Calculated properties

crystal; space group; functional; volume [Å³ per atom]
RbCdF3; Pm-3m; SevenNet-0 (machine-learned potential); 18